Computed values

formula  symmetry  case  functional  lowest optical phonon at the zone centre (negative if imaginary) [cm⁻¹]
Zr₃Ge₃Si₆N₁₆  P1  -  PET-OMat-S+D3(BJ) (machine-learned potential)  105.6
CuAu-I ordered InGaAs2  P-4m2  +1.5% biaxial strain in the (001) plane  vdW-DF-C09  61.38
Sr₂HfTiO₆ (strontium hafnium titanium oxide)  Pmm2  -  MACE-MPA-0 (machine-learned potential)  -160.0
ordered In₀.₅Ga₀.₅N  P4̄m2  -1% biaxial strain parallel to (001)  PBEsol  143.7